| formula | symmetry | case | method | result | experiment |
|---|---|---|---|---|---|
| HfZr$_{2}$GeO$_{8}$ | I$\bar{4}$ | m/n superlattice, m = 1, n = 1 | PBEsol | onset of strong absorption (10 per μm) 4.556 eV; reflectance at 589 nm 16.30 %; refractive index at 589 nm 2.354; extinction coefficient at 589 nm 0.000; refractive index at 193 nm 2.664; extinction coefficient at 193 nm 1.033 | - |
| chalcopyrite CdSiAs$_{2}$ | I$\bar{4}$2d | - | PBEsol | mean electron mass 0.05 m_e | - |
| Gd$_{2}$B$_{3}$C$_{2}$ | Cmmm | - | r2SCAN | volume 12.5 Å³/atom | - |
| Sn$_{2}$AuAgPd$_{4}$ | P4/nmm | m/n superlattice, m = 2, n = 2 | PET-MAD-S 1.6 (machine-learned potential) | shear modulus (Hill average) 19.50 GPa; Young's modulus (Hill average) 55.62 GPa; Poisson's ratio (Hill average) 0.426; longitudinal speed of sound in a polycrystal 3.587 km/s; transverse speed of sound in a polycrystal 1.285 km/s; elastic Debye temperature 169.0 K | - |
| AgMgAs | P4/nmm | - | PET-OMAD-S (machine-learned potential) | shear modulus (Hill average) 27.38 GPa; Young's modulus (Hill average) 73.05 GPa; elastic constant C11 125.1 GPa; elastic constant C12 28.37 GPa; elastic constant C13 60.95 GPa; elastic constant C33 112.7 GPa | - |
| SnCoCuAu | Pmmm | - | SevenNet-0 (machine-learned potential) | volume 15.6 Å³/atom | - |
| CoFeRu$_{4}$Sc$_{6}$ | P4/mmm | m/n superlattice, m = 1, n = 1 | MACE-MPA-0 (machine-learned potential) | elastic constant C44 42.03 GPa; Poisson's ratio (Hill average) 0.306; longitudinal speed of sound in a polycrystal 5.466 km/s; transverse speed of sound in a polycrystal 2.888 km/s; elastic Debye temperature 378.8 K | - |
| Hg$_{2}$CdMgSe$_{4}$ | Pmm2 | - | HSE06 | volume 28.6 Å³/atom | - |
| LaFI$_{2}$ | - | 2D form, bilayer, 180° twist, I on top of F | vdW-DF-cx | electron affinity 3.88 eV | - |
| GaAuZr | P6$_{3}$/mmc | - | HSE06 | volume 18.2 Å³/atom | - |
| ZnPd3Cu2 | P-3m1 | - | SevenNet-l3i5 (machine-learned potential) | elastic constant C11 229.4 GPa; elastic constant C12 128.6 GPa; elastic constant C13 96.72 GPa; elastic constant C33 247.8 GPa; elastic constant C44 24.68 GPa; highest zone-centre vibration of the computed cell 193.4 cm⁻¹ | - |
| RuAl2 | Pnma | - | PET-MAD-S 1.6 (machine-learned potential) | volume 13.8 Å³/atom | - |
| Mo3Mg | Pm-3n | - | r²SCAN+D3(BJ)-ATM+SOC | energy of formation 0.28 eV/atom | - |
| Zn$_{2}$Au$_{3}$Ta | P4/mmm | - | r2SCAN | density of states within about 0.4 eV of the Fermi level 0.363 states/eV per atom | - |
| Sr3CaCuAgSb2 | Pmm2 | 1 + 1 superlattice | HSE06 | energy of formation -0.68 eV/atom | - |
| rock-salt ZnTe | Fm$\bar{3}$m | - | r2SCAN | density 6.812 g/cm³; mean distance to the nearest neighbour 2.865 Å; lattice constant a 5.730 Å; mean distance from Zn to its 6 nearest neighbours 2.865 Å | ZnTe (zincblende, F-43m): density 5.636 g/cm³ |